Simulation summary

MgHgCd₂S₄ (space group #121) / DD-r2SCANH with spin-orbit coupling / energy by which the lowest direct gap exceeds the band gap with the DD-r2SCANH functional: 0.00 eV
Gd₂Ni₂Sn (space group #71) / r2SCAN+rVV10 / theoretical density: 9.16 g/cm^3 / energy above the lowest-energy combination of other phases: 27 meV/atom / cohesive energy: 4.94 eV per atom / total DOS at the Fermi energy: 0.61 per eV per atom
chalcopyrite magnesium germanium phosphide / the study of doping limits (r2SCAN+rVV10, against HSE06's band edges) / CBM energy minus n-type Fermi-level pinning energy: 0.155 eV / p-type Fermi-level pinning energy above the valence-band maximum: 0.38 eV
Sc2Pd (space group Fd-3m) / r2SCAN+rVV10 / calculated band-gap energy: 0.00 eV
calcium metavanadate (CaV₂O₆) (space group #12) / HSE06 / smallest vertical energy difference, up to 5 eV, between the electron band and the next band near the conduction band edge in HSE06: 0.01 eV
NiAs-type magnesium telluride, Bi at the Mg position (BiMg) / the study of a defect (r2SCAN+rVV10, against HSE06's band edges) / E_f(defect) at E_F = (E_V + E_C)/2 for the most favorable chemical potentials: 0.44 eV
LiSrYS₃ (space group #62) / r2SCAN / volume: 22.4 Å^3/atom
Ba₂CuScO₄(101) (space group #123), a different cut / r2SCAN+U+rVV10 / surface energy σ: 1.12 J/m^2
bismuth copper oxyselenide (BiCuOSe) (space group #129) / r2SCAN / theoretical density: 8.81 g/cm^3 / energy above the lowest-energy combination of other phases: -8 meV/atom / cohesive energy: 3.61 eV per atom; vs expt.: density 8.9 g/cm³ (298 K, theoretical density from cell)
CoZn3 (space group P63/mmc) / r2SCAN / calculated band-gap energy: 0.00 eV
ZrNi₂B₂(114) (space group #139), NSP calculation / r2SCAN / surface energy σ: 2.65 J/m^2
Cu₅Au₄Al(101̄) (space group #2) / r2SCAN / workfunction: 4.76 eV
Sr₂MnSn₂O₈ (space group #12) / r2SCAN+rVV10 / maximum magnetic moment on an individual atom: 2.55 μ_B / net magnetization: 0.00 T / ferromagnetic stabilization energy relative to the lowest competing magnetic order: -9 meV per magnetic atom
TiCoNi₂(111) (space group #123), slab: large / RPBE / DFT (RPBE) adsorption energy for O*: -0.98 eV
indium tellurate (In₂TeO₆) (space group #136) / HSE06 / calculated band-gap energy: 2.45 eV
RbNb(PO₄)₂ (space group #12) / HSE06 / volume: 16.4 Å^3/atom
InAlSb2 (space group P-4m2), (112) surface / r2SCAN+rVV10 / ionization energy: 4.96 eV
Ag₄TeO₅ (space group #15), neutral O vacancy (VO) / r2SCAN / M_tot(with vacancy) − M_tot(pristine): 0.00 μ_B
GaAl₃Sb₄ (space group #215) / HSE06 / calculated band-gap energy: 1.10 eV
cubic perovskite BaFeO₃ / r2SCAN, with faces that a learned potential relaxed and DFT didn't / 5 nm particle formation energy from slabs optimized with a machine learning potential rather than DFT: -2.121 eV per atom
tetragonal cadmium diphosphide, Mn at the P position (MnP) / the study of a defect (r2SCAN, along one configuration coordinate) / full width at half-maximum (FWHM) of the defect-related PL band at 300 K: 0.25 eV / Huang-Rhys factor of the defect: 10.3
MnGaSi (space group P4/nmm) / r2SCAN / bulk elastic modulus: 121 GPa
Mg₇In₅ (space group #123) / r2SCAN / mean specific surface energy of the Wulff polyhedron: 0.53 J/m^2 / flatness of the crystal's equilibrium form: 1 / degree of elongation of the equilibrium particle shape: 1.02 / E_f of a 5 nm nanoparticle: -0.020 eV per atom
MgNi₂O₄ (space group #141) / r2SCAN+U / theoretical density: 4.90 g/cm^3 / energy above the lowest-energy combination of other phases: 37 meV/atom
Hf9W4Fe (space group P63/mmc) / r2SCAN (remark: the magnetic order is undecided) / total magnetic moment per atom: 0.00 Bohr magnetons per atom
Er3O2F5 (space group Pnma) / HSE06 (remark: 4f levels left out) / calculated minimum direct band gap: 7.56 eV / calculated E_g (with SOC): 7.56 eV
Cs₂K₅Au₃ (space group #36) / r2SCAN+rVV10 / degree of elongation of the equilibrium particle shape: 1.15 / flatness of the crystal's equilibrium form: 1.174 / sphericity of the Wulff shape: 0.95
Ag16BiMg7O32 (space group I-4), no spin / r2SCAN / theoretical density: 6.65 g/cm^3 / cohesive energy: 3.50 eV per atom / total DOS at the Fermi energy: 0.146 per eV per atom
calcite-type magnesium carbonate / r2SCAN+U (on a learned potential's structures, which DFT didn't relax again where its forces were small, with any size correction from that potential's own relaxations) / 3D percolation barrier for interstitial H migration: 0.929 eV
K(HF)(H₂PO₄) (space group #14), (010) facet / r2SCAN / surface energy σ: 0.21 J/m^2
Y₃Zn₄Al₇ (space group #12) / r2SCAN / E_surf for the lowest-energy termination of the most easily formed face: 1.16 J/m^2 / Φ (lowest-energy face, lowest-energy termination): 4.07 eV
Cd₃ClF₅ (space group #166) / HSE06 / calculated band-gap energy: 3.87 eV